Calculated properties

| Compound | Method | Remark | Ge–V pair migration energy along [1-210] (Ru sites) [eV] | Ge–V pair migration energy along [10-1-2] (Ru sites) [eV] |
|---|---|---|---|---|
| Ge diffusion along the (10-11)[1-210] symmetric tilt grain boundary in hcp Ru | DFT (r2SCAN) | this method missed its lab check | 1.98 | 2.68 |